First-principles data

Compound	Symmetry	System	Functional	Electronic density of states near the Fermi level (within about 0.4 eV) [states/eV per atom]
Y₆As₂SbBi₃	C2/m	-3% [100] uniaxial strain	AM05	0.175
SnSTe	F4̄3m	fixed ReSTe cell	r2SCAN meta-GGA	0.266